Q: What does Boltzmann equation in the hybrid HSE06 give for HgCd2S3 (Imm2) (temperature: 300)?
A: The mean lattice thermal conductivity in HSE06 at 300 K is 2.98 W/(m K), the lattice thermal conductivity in its worst direction at 300 K by the Boltzmann equation in HSE06 is 2.63 W/(m K), the ratio of the best direction's lattice thermal conductivity to the worst's at 300 K by the Boltzmann equation in HSE06 is 1.34, the mean width of the phonons, as a share of their frequency, at 300 K by the Boltzmann equation in HSE06 is 1.99 % and the share of the lattice thermal conductivity that is tunnelling between modes at 300 K by the Boltzmann equation in HSE06 is 3.23 %.

Q: What does Boltzmann equation in the hybrid HSE06 give for copper rhodium tin sulfide (CuRhSnS4) (P4122) (temperature: 300)?
A: The mean lattice thermal conductivity in HSE06 at 300 K is 6.02 W/(m K), the lattice thermal conductivity in its worst direction at 300 K by the Boltzmann equation in HSE06 is 5.91 W/(m K), the ratio of the best direction's lattice thermal conductivity to the worst's at 300 K by the Boltzmann equation in HSE06 is 1.06, the mean width of the phonons, as a share of their frequency, in HSE06 at 300 K is 1.2 % and the share of the lattice thermal conductivity that is tunnelling between modes at 300 K by the Boltzmann equation in HSE06 is 3.38 %.